{"compound": "film of Ni(001) on Ta-ended tungsten carbide-structured TaN(10−11)", "method": "r2SCAN+rVV10", "work of separation [J m-2]": 4.72, "work of adhesion (capped at twice the metal surface energy) [J m-2]": 4.72, "equilibrium wetting angle θeq [degrees]": 52, "equilibrium interfacial distance d0 [Å]": 2.01}
{"compound": "I4/mmm Sr4P2O(001) on I-43d Bi4Ge3O12(100)", "method": "r2SCAN+rVV10", "work of separation [J m-2]": 1.60, "shortest nearest-neighbour distance across the interface [Å]": 2.24, "interface dipole potential step ΔV [eV]": -2.09}